Computed values

[r2SCAN+rVV10] melt-quenched amorphous B0.62Ca0.21Si0.17O0.87N0.41 (remark: a learned potential made the glass): harmonic heat capacity (100 K) = 0.292 J/(g K), harmonic heat capacity (150 K) = 0.449 J/(g K), harmonic heat capacity (200 K) = 0.584 J/(g K), harmonic heat capacity (250 K) = 0.700 J/(g K), harmonic heat capacity (300 K) = 0.801 J/(g K), harmonic heat capacity (400 K) = 0.960 J/(g K)
[r2SCAN+rVV10] amorphous As40Se43Te17 (remark: a learned potential made the glass): harmonic heat capacity (500 K) = 0.287 J/(g K), harmonic heat capacity (600 K) = 0.288 J/(g K)
[r2SCAN+rVV10] melt-quenched amorphous C0.6H0.4 (mass density 2.391 g cm⁻³) (remark: a learned potential made the glass; the glass is under strong stress): Cahill-Pohl minimum thermal conductivity at 300 K = 2.1 W/(m K), Cahill-Pohl minimum thermal conductivity at high temperature = 5.2 W/(m K), longitudinal speed of sound = 13.2 km/s, transverse speed of sound = 7.57 km/s
[r2SCAN] a-Co65Nb20Si15 (at.%) (remark: a learned potential made the glass): harmonic heat capacity (500 K) = 0.394 J/(g K), harmonic heat capacity (600 K) = 0.398 J/(g K)